At the hybrid DFT (HSE06) level, substitutional Zr on the W site in freestanding 2H-WS₂ monolayer (remark: such sites, shapes and spins missed their lab check) shows a nearest-neighbour Zr–S distance in charge state +1 of 2.52 Å, a Bader charge of the Zr atom in charge state +1 of 1.94 e, a nearest-neighbour Zr–S distance in charge state 0 of 2.50 Å, a Bader charge of the Zr atom in charge state 0 of 1.92 e, an overall spin moment when the charge is -1 of 1 Bohr magnetons and a nearest-neighbour Zr–S distance in charge state -1 of 2.51 Å.